trigonal VSnSe4 (P-3m1), +2.25% biaxial strain in the (0001) plane by r²SCAN+rVV10 -> net magnetization 0.19 μB per atom
cubic ScPb2BiS6 (Fm-3m) by PET-OMAD-S (machine-learned potential) -> heat of formation -0.33 eV atom⁻¹
SnS2, 2D slab, +1% uniaxial strain along a shortest lattice vector by GGA-PBEsol -> theoretical minimum vertical band gap 1.803 eV
orthorhombic BaSrZr2O6 (Amm2) by HSEsol -> theoretical minimum vertical band gap 5.097 eV